Calculated properties

KLaAl2As2 [Pm]
functional: GGA-PBE
mean distance between the potassium site and the 5 closest atoms: 3.407 Å